Simulation summary

Task: estimate the GGA-PBEsol result for the 180° (112̄0) wall in R3c-structured LiTaO₃ (the Y wall, at +3% biaxial strain across the polar axis).
Answer: domain wall width 2ξ from a tanh fit 2.9 Å